1. trigonal Ba3O9Ta2V [P-3m1]: r2SCAN+U average on-site IFC (Ba) 111 N/m, average on-site IFC (Ta) 498 N/m, average on-site IFC (V) 228 N/m, average on-site IFC (O) 188 N/m
2. monoclinic O4WZn2 [C2/c]: r2SCAN+U average on-site IFC (Zn) 104 N/m, average on-site IFC (W) 781 N/m, average on-site IFC (O) 247 N/m
3. orthorhombic FeGeOS [Pca21]: r²SCAN average on-site IFC (Fe) 114 N/m, average on-site IFC (Ge) 159 N/m, average on-site IFC (O) 152 N/m, average on-site IFC (S) 117 N/m
4. tetragonal Ba2HfS2Se2 [I4/mmm]: r2SCAN+rVV10 average on-site IFC (Ba) 54 N/m, average on-site IFC (Hf) 185 N/m, average on-site IFC (Se) 72 N/m, average on-site IFC (S) 128 N/m
5. orthorhombic CuKNd2S4 [Cmcm]: r²SCAN average on-site IFC (K) 28 N/m, average on-site IFC (Nd) 131 N/m, average on-site IFC (Cu) 52 N/m, average on-site IFC (S) 102 N/m
6. C10H8CdN6S2 [Cmce]: r2SCAN+rVV10 average on-site IFC (Cd) 123 N/m, average on-site IFC (C) 811 N/m, average on-site IFC (N) 607 N/m, average on-site IFC (H) 231 N/m, average on-site IFC (S) 232 N/m
7. orthorhombic SeSi2 [Cmcm]: r2SCAN+rVV10 average on-site IFC (Si) 229 N/m, average on-site IFC (Se) 130 N/m
8. Rb2NaRhCl6 [P-3m1]: r2SCAN+rVV10 average on-site IFC (Rb) 23 N/m, average on-site IFC (Na) 57 N/m, average on-site IFC (Rh) 321 N/m, average on-site IFC (Cl) 81 N/m
9. triclinic CuHo2O14S2Te2 [P-1]: r²SCAN average on-site IFC (Ho) 209 N/m, average on-site IFC (Cu) 206 N/m, average on-site IFC (Te) 463 N/m, average on-site IFC (S) 1233 N/m, average on-site IFC (O) 303 N/m
10. monoclinic In2LaSe4Y [P2/m]: r2SCAN+rVV10 average on-site IFC (La) 119 N/m, average on-site IFC (Y) 108 N/m, average on-site IFC (In) 21 N/m, average on-site IFC (Se) 70 N/m
11. Mn2VF6 [P42/mnm]: r2SCAN+U average on-site IFC (Mn) 163 N/m, average on-site IFC (V) 245 N/m, average on-site IFC (F) 101 N/m
12. La2(C3H2O6)3·6H2O [R32]: r2SCAN+rVV10 average on-site IFC (La) 239 N/m, average on-site IFC (H) 245 N/m, average on-site IFC (C) 819 N/m, average on-site IFC (O) 476 N/m
13. trigonal Ba3O9PdSn2 [P-3m1]: r²SCAN average on-site IFC (Ba) 115 N/m, average on-site IFC (Pd) 436 N/m, average on-site IFC (Sn) 388 N/m, average on-site IFC (O) 153 N/m
14. monoclinic MgO20V8 [Pm]: r2SCAN+U+rVV10 average on-site IFC (Mg) 121 N/m, average on-site IFC (V) 602 N/m, average on-site IFC (O) 257 N/m
15. Ti2Rh [I4/mmm]: r²SCAN average on-site IFC (Ti) 177 N/m, average on-site IFC (Rh) 147 N/m
16. trigonal O14Tl3V5 [P31m]: r²SCAN average on-site IFC (Tl) 27 N/m, average on-site IFC (V) 664 N/m, average on-site IFC (O) 238 N/m